Calculated properties

Within r²SCAN, Sc3O5 (C2/c) is found to have a volume per atom of 11.3 Å³/atom. Within r²SCAN, MgMo2B2 (Cmmm) is found to have a volume per atom of 11.9 Å³/atom. Within r²SCAN, Sr3AsP (R3c) is found to have a volume per atom of 36.0 Å³/atom. Within r²SCAN, Mn3Co4Pd (Amm2) is found to have a volume per atom of 12.6 Å³/atom.